Calculated properties

compound	case	functional	remark	result
amorphous InGaZnO4 of low density (5.53 g/cm³)	O atom (bonded to 2 In and 2 Ga; 2.81 Å from the defect) at an O vacancy holding two H (charge 0; as two H on metals; the missing O was bonded to 3 In and 1 Ga; nearest metals Ga at 1.9 Å, In at 2.3 Å, In at 2.4 Å, In at 2.8 Å and In at 3.6 Å)	HSE06 on r2SCAN geometries	such values missed their lab check; a learned potential made the glass; includes a lasting rearrangement of the glass	nuclear quadrupole coupling constant C_Q of ¹⁷O 3.61 MHz
a-In–Ga–Zn–O with cation ratio In:Ga:Zn = 1:3:6	O atom (bonded to 1 In, 1 Ga and 1 Zn at 1.82 to 2.17 Å), defect-free quenched configuration #1	r2SCAN with semicore states	such values missed their lab check; a learned potential made the glass	nuclear quadrupole coupling constant C_Q of ¹⁷O 4.87 MHz
amorphous In2O3 (a-In2O3)	O atom (bonded to 3 In; 2.40 Å from the defect) at interstitial H (charge +1; as a hydroxyl; nearest metals In at 2.6 Å, In at 2.6 Å, In at 2.8 Å, In at 2.8 Å and In at 3.5 Å)	LAK on r2SCAN geometries	such values missed their lab check; a learned potential made the glass	nuclear quadrupole coupling constant C_Q of ¹⁷O 3.08 MHz
a-In–Ga–Zn–O with cation ratio In:Ga:Zn = 2:1:1	O atom (bonded to 3 In and 1 Ga; 3.06 Å from the defect) at interstitial H (charge -1; as H on metal; nearest metals In at 1.7 Å, In at 2.1 Å, Zn at 2.5 Å, In at 3.2 Å and In at 3.4 Å)	HSE06 on r2SCAN geometries	such values missed their lab check; a learned potential made the glass; usually not the lowest form at this charge; includes a lasting rearrangement of the glass	nuclear quadrupole coupling constant C_Q of ¹⁷O 3.28 MHz
a-In–Ga–Zn–O with cation ratio In:Ga:Zn = 5:1:6	O atom (bonded to 3 In and 1 Zn; 3.30 Å from the defect) at interstitial H (charge +1; as a hydroxyl; nearest metals Zn at 2.6 Å, In at 2.7 Å, In at 2.7 Å, In at 2.9 Å and Zn at 2.9 Å)	LAK on r2SCAN geometries	such values missed their lab check; a learned potential made the glass	nuclear quadrupole coupling constant C_Q of ¹⁷O -2.09 MHz
amorphous Ga2O3 (a-Ga2O3)	O atom (bonded to 3 Ga at 1.88 to 1.99 Å), defect-free quenched configuration #1	r2SCAN with semicore states	such values missed their lab check; a learned potential made the glass	nuclear quadrupole coupling constant C_Q of ¹⁷O -3.25 MHz
a-In–Ga–Zn–O with cation ratio In:Ga:Zn = 4:2:3	O atom (of a hydroxyl; neighbours Zn at 1.98 Å (which has 5 O), In at 2.23 Å (5 O), In at 2.38 Å (6 O); H at 0.973 Å; 0.97 Å from the defect) at interstitial H (charge -1; as a hydroxyl; nearest metals Zn at 2.4 Å, In at 2.6 Å, In at 2.6 Å, In at 3.0 Å and In at 3.0 Å)	DFT (r2SCAN)	such values missed their lab check; a learned potential made the glass; it may ionize in a larger cell; metals trap two of the electrons, and in HSE06 such forms are almost never as stable as charge +1; includes a lasting rearrangement of the glass; the sign means little, as η is near 1	nuclear quadrupole coupling constant C_Q of ¹⁷O -6.06 MHz; quadrupole asymmetry parameter η 0.94
amorphous ternary oxide containing indium and gallium in a mole ratio of 1 to 2	O atom (bonded to 2 In and 1 Ga; 3.87 Å from the defect) at an O vacancy (charge 0; the missing O was bonded to 1 In and 2 Ga; nearest metals Ga at 1.6 Å, Ga at 1.8 Å, In at 2.2 Å, Ga at 3.2 Å and Ga at 3.5 Å)	DFT (r2SCAN)	such values missed their lab check; a learned potential made the glass	nuclear quadrupole coupling constant C_Q of ¹⁷O 5.88 MHz; quadrupole asymmetry parameter η 0.51
amorphous ternary oxide containing indium and gallium in a mole ratio of 1 to 1	O atom (bonded to 3 In and 1 Ga; 2.94 Å from the defect) at interstitial H (charge -1; as a hydroxyl; nearest metals Ga at 2.5 Å, In at 2.6 Å, Ga at 2.8 Å, In at 3.2 Å and In at 3.3 Å)	HSE06 on r2SCAN geometries	such values missed their lab check; a learned potential made the glass; metals trap two of the electrons, and in HSE06 such forms are almost never as stable as charge +1	nuclear quadrupole coupling constant C_Q of ¹⁷O -2.20 MHz
a-In–Ga–Zn–O with cation ratio In:Ga:Zn = 4:1:1	O atom (bonded to 3 In and 1 Zn; 3.67 Å from the defect) at interstitial H (charge -1; as a hydroxyl; nearest metals In at 2.4 Å, Zn at 2.6 Å, In at 2.8 Å, In at 2.8 Å and In at 3.1 Å)	LAK on r2SCAN geometries	such values missed their lab check; a learned potential made the glass; metals trap two of the electrons, and in HSE06 such forms are almost never as stable as charge +1; includes a lasting rearrangement of the glass	nuclear quadrupole coupling constant C_Q of ¹⁷O 3.93 MHz
a-In–Ga–Zn–O with cation ratio In:Ga:Zn = 3:1:2	O atom (bonded to 2 Ga and 1 Zn; to 1 In, 2 Ga and 1 Zn without the defect; 2.70 Å from the defect) at an O vacancy (charge +2; the missing O was bonded to 1 In, 1 Ga and 2 Zn; nearest metals Ga at 1.9 Å, In at 2.4 Å, Zn at 2.4 Å, Zn at 2.9 Å and Zn at 3.0 Å)	DFT (r2SCAN)	such values missed their lab check; a learned potential made the glass; includes a lasting rearrangement of the glass	nuclear quadrupole coupling constant C_Q of ¹⁷O 5.22 MHz; quadrupole asymmetry parameter η 0.23
amorphous ternary oxide containing indium and zinc in a mole ratio of 1 to 1	O atom (bonded to 4 In at 2.13 to 2.43 Å), defect-free quenched configuration #4	DFT (r2SCAN)	such values missed their lab check; a learned potential made the glass	nuclear quadrupole coupling constant C_Q of ¹⁷O -2.59 MHz; quadrupole asymmetry parameter η 0.69